Bi<sub>2</sub>NaTa<sub>4</sub>Ti<sub>2</sub> in I4/mmm, #139 was studied in DFT (r2SCAN), where its energy of formation equals -0.15 eV per atom.
MoSc<sub>2</sub>Si<sub>2</sub> in C2/m, #12 was studied in DFT (r2SCAN), where its energy of formation equals -0.68 eV per atom.